Simulation summary

1. rhombohedral Sc4CoRh2Au [R-3m, No. 166]: r2SCAN meta-GGA resistivity–mean free path product along the worst axis 25.5 ×10⁻¹⁶ Ω m²
2. hexagonal Zr3Co2Au3 [P-62m, No. 189]: r2SCAN meta-GGA resistivity–mean free path product along the worst axis 20.6 ×10⁻¹⁶ Ω m²
3. CuInGa2 [Cmcm]: r2SCAN meta-GGA resistivity–mean free path product along the worst axis 10.2 ×10⁻¹⁶ Ω m²
4. hexagonal LiAu3Sn4 [P6_3mc, No. 186]: r2SCAN meta-GGA resistivity–mean free path product along the worst axis 35.0 ×10⁻¹⁶ Ω m²
5. monoclinic Hf4Mo2C3As3 [C2/c, No. 15]: r2SCAN meta-GGA resistivity–mean free path product along the worst axis 34.9 ×10⁻¹⁶ Ω m²
6. Yb3Co2H12 [P-3m1]: r2SCAN meta-GGA resistivity–mean free path product along the worst axis 102 ×10⁻¹⁶ Ω m², current spin polarization 60 %
7. LaYMn4Ge4 [P4/mmm]: r2SCAN meta-GGA resistivity–mean free path product along the worst axis 40.8 ×10⁻¹⁶ Ω m²
8. tetragonal Zn9Ga2Al [P4/mmm, No. 123]: r2SCAN meta-GGA resistivity–mean free path product along the worst axis 7.55 ×10⁻¹⁶ Ω m²
9. rhombohedral Sr2Pd7 [R-3m, No. 166]: r2SCAN meta-GGA resistivity–mean free path product along the worst axis 19.7 ×10⁻¹⁶ Ω m², current spin polarization -7 %
10. monoclinic SrCo3P2 [C2/m, No. 12]: r2SCAN meta-GGA resistivity–mean free path product along the worst axis 73.9 ×10⁻¹⁶ Ω m², current spin polarization 17 %
11. orthorhombic Li2In [Cmcm, No. 63]: r2SCAN meta-GGA resistivity–mean free path product along the worst axis 23.6 ×10⁻¹⁶ Ω m²
12. orthorhombic Ti2O [Pnnm, No. 58]: r2SCAN meta-GGA resistivity–mean free path product along the worst axis 56.1 ×10⁻¹⁶ Ω m²
13. orthorhombic NiZnSi [Pnma, No. 62]: r2SCAN meta-GGA resistivity–mean free path product along the worst axis 21.4 ×10⁻¹⁶ Ω m²
14. rhombohedral Sc4Ni2PtZn [R-3m, No. 166]: r2SCAN meta-GGA resistivity–mean free path product along the worst axis 15.5 ×10⁻¹⁶ Ω m²
15. CaHfZr2N4 [Imma]: r2SCAN meta-GGA resistivity–mean free path product along the worst axis 14.6 ×10⁻¹⁶ Ω m²
16. Sr2CuAu6Al [C2/m]: r2SCAN meta-GGA resistivity–mean free path product along the worst axis 27.9 ×10⁻¹⁶ Ω m²
17. L11 PtAg [R-3m, No. 166]: r2SCAN meta-GGA resistivity–mean free path product along the worst axis 14.6 ×10⁻¹⁶ Ω m²
18. tetragonal MgMoRh6 [P4/mmm, No. 123]: r2SCAN meta-GGA resistivity–mean free path product along the worst axis 10.5 ×10⁻¹⁶ Ω m²
19. monoclinic BiP [C2/m, No. 12]: r2SCAN+rVV10 resistivity–mean free path product along the worst axis 256 ×10⁻¹⁶ Ω m²
20. LaMg2Cu2Ge2 [R-3m]: r2SCAN meta-GGA resistivity–mean free path product along the worst axis 25.1 ×10⁻¹⁶ Ω m²
21. LaNiC2 [Amm2]: r2SCAN meta-GGA resistivity–mean free path product along the worst axis 24.9 ×10⁻¹⁶ Ω m²
22. tetragonal BaPtAs [I4_1md, No. 109]: r2SCAN+rVV10 resistivity–mean free path product along the worst axis 37.3 ×10⁻¹⁶ Ω m²
23. orthorhombic Sc8Ru2Ag [Imm2, No. 44]: r2SCAN meta-GGA resistivity–mean free path product along the worst axis 56.1 ×10⁻¹⁶ Ω m²
24. TiNb2Te6 [C2/m]: r2SCAN+rVV10 resistivity–mean free path product along the worst axis 89.7 ×10⁻¹⁶ Ω m², current spin polarization -29 %